First-principles data

Compound	Case	Functional	Remark	Result
monoanion [AsO(OH)2]⁻ in water solution	trigonal-pyramidal geometry, singlet state	ωB97M-V/SMD//B3LYP-D4 with no outer waters	-	HOMO energy -8.835 eV; LUMO eigenvalue (state may have diffuse character) 1.346 eV; solvation energy from a continuum solvent model -299.2 kJ mol⁻¹; electric dipole moment μ (centre-of-mass origin) 2.28 D
ZB ZnO containing 8.33% cadmium (cation basis)	0 GPa, Zn44Cd4O48 quasirandom supercell, single configuration	HSE06 on r2SCAN+rVV10 geometries	this method missed its lab check	computed electronic band gap (counting any defect levels) 2.2 eV
anatase (titanium dioxide)	Cu_Ti center, charge +2, spin 5/2, about Cs symmetry, nucleus: O with 2 Ti at 1.92 to 1.94 Å and 1 Cu at 1.93 Å, 1.93 Å from the atom with the most spin	r2SCAN on HSE06 geometries	a lower, rearranged state exists	eQV_zz/h at the ¹⁷O nucleus -4.12 MHz; ∫(ρ↑ − ρ↓) dV over the atom's Voronoi cell 0.144 electrons
reaction IrH(CO)4(g) + 4 O3(g) → Ir(s) + 4 CO2(g) + 1/2 H2(g) + 4 O2(g)	-	RPBE//rev-vdW-DF2	this method missed its lab check, putting depositions too far uphill	reaction energy (electronic) -15.56 eV; Gibbs free energy of reaction at 200 °C and 1 bar partial pressure of each gas -17.39 eV; Gibbs free energy of reaction at 300 °C and 1 bar partial pressure of each gas -17.79 eV; Gibbs free energy of reaction at 400 °C and 1 bar partial pressure of each gas -18.18 eV
loss of one H atom from adsorbed CH2CH to the Ru(10-15) surface, leaving C2H2* and H*	-	optB88-vdW//rev-vdW-DF2	not checked against measurements	ΔE of reaction with adsorbates at infinite separation -0.60 eV
otherwise H-covered Si(110)	reaction B(CH3)3(g) → B(CH3)2* + CH3* (dissociative adsorption) at two bonded surface atoms (bare Si and bare Si), 1.25 nm² cell	rev-vdW-DF2//r2SCAN+rVV10	not checked against measurements	E_ads of the unreacted molecule (negative = bound) -0.35 eV; reaction energy from separated reactants to product -1.77 eV
α-cristobalite SiO2(101) with 4.9 single silanols per nm²	band of the antisymmetric Si-C stretch of CH3 bonded to Si (mixed with the rock of CH3 bonded to Si; skeletal bend at Si bonded to two C, N and O; one mode per cell) at the reacting site after the step O-H* + SiMe2(NMe2)2 → O-SiMe2(NMe2)* + HNMe2, 1.6 nm² cell	GGA-PBEsol	such values missed their lab check in r2SCAN+rVV10; the product may have lower forms	harmonic frequency 792 cm-1
gas-phase reaction e + Ir(C2H4) → Ir⁺ + C2H4 + 2e	-	CCSD(T)//ωB97X-D3(BJ)	not checked against measurements; a large triples correction; a ground state's spin is unsure	thermochemical threshold Eth(0 K) 10.70 eV
gaseous MoOI2⁻	doublet, anion of: diiodooxomolybdenum	r2SCAN-D4//ωB97X-D3(BJ)	-	electronic energy of the quartet relative to the doublet 0.01 eV
gaseous Ru(EtCp)Me(CO)	name: carbonyl(ethylcyclopentadienyl)(methyl)ruthenium	binary-encounter-Bethe (BEB) theory on Hartree-Fock orbitals with an ωB97M-V threshold	not checked against measurements; Hartree-Fock's electronic state may differ from DFT's	Maxwell-averaged electron ionisation rate coefficient ⟨σv⟩ at Te = 2 eV 1e-15 m³/s; Maxwell-averaged electron ionisation rate coefficient ⟨σv⟩ at Te = 3 eV 6.5e-15 m³/s; Maxwell-averaged electron ionisation rate coefficient ⟨σv⟩ at Te = 5 eV 3.7e-14 m³/s; Maxwell-averaged electron ionisation rate coefficient ⟨σv⟩ at Te = 10 eV 1.8e-13 m³/s
a shorted capacitor of polar (Pca21) Hf0.5Zr0.5O2 (001) between Pd(111) electrodes	8 cation planes thick, ordered alloy, fcc Pd strained to fit the film, abrupt single-domain model, polarization counted from cubic fluorite	spin-polarized r2SCAN+rVV10 on geometries relaxed without spin	the same calculation in r2SCAN+rVV10 missed its lab check; the electrode is strained by up to 5.4%; includes any change in the interface's bonding	ΔΦB for electrons (P away from electrode − P toward electrode) -0.34 eV
GeO2/Ge(001) (model 2)	Ge atom (bonded to 3 O at 1.75 to 1.77 Å and 1 Ge at 2.43 Å; 0.2 Å into the amorphous GeO2 from the interface) in a stack	HSE	one small model of the interface	Ge IAO charge (ground state) 1.32 e